Within r2SCAN + Landauer transport, interstitial H at the Σ3 (112)[1-10] symmetric tilt grain boundary in fluorite CoSi2 (2.89 solute atoms per nm²) (remark: this method missed its lab check on pure metals' clean boundaries; the solute changed the boundary's structure; may not be converged) is found to have a solute contribution to the specific grain boundary resistance of -0.62 fΩ m², a specific resistance of 1.09 fΩ m², a 1 − T̄ (T̄ = mean electron transmission probability) of 46.8 % and an area-normalised Landauer conductance, G/A of 0.4315 ×10¹⁵ S/m².
Within LAK + Landauer transport, boron at the Σ3 (111) coherent twin boundary with a [1-10] tilt axis in fcc iridium (interstitial, 1.3 solute atoms per nm²) (remark: the same calculation in r2SCAN missed its lab check on pure metals' clean boundaries; the solute hardly binds there; the solute's site lies off the boundary plane; may not be converged) is found to have a solute contribution to the specific grain boundary resistance of 0.0303 fΩ m², a specific resistance of 0.130 fΩ m², a 1 − T̄ (T̄ = mean electron transmission probability) of 19.5 % and an area-normalised Landauer conductance, G/A of 1.498 ×10¹⁵ S/m².
Within PBEsol + Landauer transport, the W-substituted Σ5 (310)[001] STGB (Ni site) of CsCl-type NiAl (1.29 solute atoms per nm²) (remark: the same calculation in r2SCAN missed its lab check on pure metals' clean boundaries; may not be converged) is found to have a solute contribution to the specific grain boundary resistance of 0.314 fΩ m², a specific resistance of 0.870 fΩ m², a 1 − T̄ (T̄ = mean electron transmission probability) of 46.7 % and an area-normalised Landauer conductance, G/A of 0.5366 ×10¹⁵ S/m².
Within LAK + Landauer transport, Zn substituting for Sc at the Σ5 (210)[001] symmetric tilt grain boundary in L12 Al3Sc (0.89 solute atoms per nm²) (remark: the same calculation in r2SCAN missed its lab check on pure metals' clean boundaries; may not be converged) is found to have a solute contribution to the specific grain boundary resistance of 0.16 fΩ m², a specific resistance of 1.72 fΩ m², a 1 − T̄ (T̄ = mean electron transmission probability) of 49.7 % and an area-normalised Landauer conductance, G/A of 0.2893 ×10¹⁵ S/m².
S at the symmetric Σ9 (114)[1-10] tilt GB in Mo (bcc) (interstitial, 2.37 solute atoms per nm²) was studied in PBEsol + Landauer transport (remark: the same calculation in r2SCAN missed its lab check on pure metals' clean boundaries; may not be converged), where its solute contribution to the specific grain boundary resistance equals 0.135 fΩ m², its specific resistance equals 0.974 fΩ m², its 1 − T̄ (T̄ = mean electron transmission probability) equals 55.2 % and its area-normalised Landauer conductance, G/A equals 0.5670 ×10¹⁵ S/m².
Within LAK + Landauer transport, O at the Σ11 (113)[1-10] symmetric tilt grain boundary in fcc Cu (interstitial, 3.14 solute atoms per nm²) (remark: the same calculation in r2SCAN missed its lab check on pure metals' clean boundaries; may not be converged) is found to have a solute contribution to the specific grain boundary resistance of 0.297 fΩ m², a specific resistance of 0.364 fΩ m², a 1 − T̄ (T̄ = mean electron transmission probability) of 29.2 % and an area-normalised Landauer conductance, G/A of 0.8009 ×10¹⁵ S/m².
Within r2SCAN + Landauer transport, N at the symmetric tilt GB in hcp Ru with boundary plane (10-11) and tilt axis [1-210] (interstitial, 7.6 solute atoms per nm²) (remark: this method missed its lab check on pure metals' clean boundaries) is found to have a solute contribution to the specific grain boundary resistance of 0.521 fΩ m², a specific resistance of 0.805 fΩ m², a 1 − T̄ (T̄ = mean electron transmission probability) of 56.7 % and an area-normalised Landauer conductance, G/A of 0.7043 ×10¹⁵ S/m².
Within LDA + Landauer transport, Co substituting for Si at the (011) twin boundary in C54 TiSi2 (0.88 solute atoms per nm², with a the shortest axis and c the longest) (remark: the same calculation in r2SCAN missed its lab check on pure metals' clean boundaries; what a magnetic solute adds depends strongly on the functional; the functionals differ on the solute's moment; may not be converged; its magnetic state is unsure) is found to have a solute contribution to the specific grain boundary resistance of 0.353 fΩ m², a specific resistance of 1.15 fΩ m², a 1 − T̄ (T̄ = mean electron transmission probability) of 41.2 % and an area-normalised Landauer conductance, G/A of 0.3589 ×10¹⁵ S/m².
Co substituting for Ni at the (110) twin boundary in MnP-type NiSi (1.47 solute atoms per nm²) was studied in PBEsol + Landauer transport (remark: the same calculation in r2SCAN missed its lab check on pure metals' clean boundaries; the solute hardly binds there; the solute's site lies off the boundary plane; may not be converged), where its solute contribution to the specific grain boundary resistance equals -0.010 fΩ m², its specific resistance equals 1.13 fΩ m², its 1 − T̄ (T̄ = mean electron transmission probability) equals 41.2 % and its area-normalised Landauer conductance, G/A equals 0.3631 ×10¹⁵ S/m².
Within r2SCAN + Landauer transport, substitutional Mn on Ru sites at the Σ3 (111)[1-10] STGB in CsCl-structured RuAl (1.62 solute atoms per nm²) (remark: this method missed its lab check on pure metals' clean boundaries; what a magnetic solute adds depends strongly on the functional; may not be converged) is found to have a solute contribution to the specific grain boundary resistance of 0.010 fΩ m², a specific resistance of 1.52 fΩ m², a 1 − T̄ (T̄ = mean electron transmission probability) of 67.8 % and an area-normalised Landauer conductance, G/A of 0.4467 ×10¹⁵ S/m².
N in the asymmetric 52.2° Σ75 (3 -4 0)/(2 -11 10) boundary of a bcc W bicrystal (lowest arrangement found, 2.66 solute atoms per nm²) was studied in PBEsol + Landauer transport (remark: the same calculation in r2SCAN missed its lab check on pure metals' clean boundaries), where its solute contribution to the specific grain boundary resistance equals 0.12 fΩ m², its specific resistance equals 1.60 fΩ m², its average electron reflection coefficient, incident from the (3 -4 0) grain equals 58.6 %, its average electron reflection coefficient, incident from the (2 -11 10) grain equals 59.1 % and its area-normalised Landauer conductance, G/A equals 0.3676 ×10¹⁵ S/m².
Within LAK + Landauer transport, the nitrogen-containing Σ = 5 (001) twist boundary in face-centred cubic Rh (interstitial, 1.38 solute atoms per nm²) (remark: the same calculation in r2SCAN missed its lab check on pure metals' clean boundaries; may not be converged) is found to have a solute contribution to the specific grain boundary resistance of 0.036 fΩ m², a specific resistance of 0.411 fΩ m², a 1 − T̄ (T̄ = mean electron transmission probability) of 49.7 % and an area-normalised Landauer conductance, G/A of 1.209 ×10¹⁵ S/m².
Within LAK + Landauer transport, Ti-decorated Σ11 (113)[1-10] STGB of FCC Al (substituting for Al, 7.56 solute atoms per nm²) (remark: the same calculation in r2SCAN missed its lab check on pure metals' clean boundaries; may not be converged) is found to have a solute contribution to the specific grain boundary resistance of 0.951 fΩ m², a specific resistance of 1.31 fΩ m², a 1 − T̄ (T̄ = mean electron transmission probability) of 64.9 % and an area-normalised Landauer conductance, G/A of 0.4949 ×10¹⁵ S/m².
Within LAK + Landauer transport, MoSi2 (C11b structure) with Mo replaced by Sn at the (112)[1-10] STGB (2.44 solute atoms per nm²) (remark: the same calculation in r2SCAN missed its lab check on pure metals' clean boundaries; may not be converged; sensitive to the cell, as the crystal has few channels) is found to have a solute contribution to the specific grain boundary resistance of -4.4 fΩ m², a specific resistance of 11.9 fΩ m², a 1 − T̄ (T̄ = mean electron transmission probability) of 58.1 % and an area-normalised Landauer conductance, G/A of 0.04870 ×10¹⁵ S/m².
C at the asymmetric 31° grain boundary (-5 -3 4)/(-3 2 1) in θ-CuAl2 (lowest arrangement found, 1.81 solute atoms per nm²) was studied in LAK + Landauer transport (remark: the same calculation in r2SCAN missed its lab check on pure metals' clean boundaries), where its solute contribution to the specific grain boundary resistance equals 0.16 fΩ m², its specific resistance equals 1.19 fΩ m², its average electron reflection coefficient, incident from the (-5 -3 4) grain equals 53.3 %, its average electron reflection coefficient, incident from the (-3 2 1) grain equals 51.9 % and its area-normalised Landauer conductance, G/A equals 0.4405 ×10¹⁵ S/m².